{"formula": "CuBa2O2Br", "sg": "R-3m, rhombohedral", "xc": "r²SCAN", "magnetic moment per atom [μ_B/atom]": 0.0}